DFT results

When Rb$_4$InSbBr$_{12}$ in P4/mmm is calculated with HSE06, the theoretical E$_g$ is 0.99 eV.